crystal & theory & remark & minimum energy thermochemically required for the reaction at 0 K [eV] \\
\hline
gas-phase dissociative ionization e⁻ + MoMeCl2 → MoMeCl⁺ + Cl + 2 e⁻ & B2GP-PLYP-D3(BJ)//ωB97X-D3(BJ) & not checked against measurements & 12.12 \\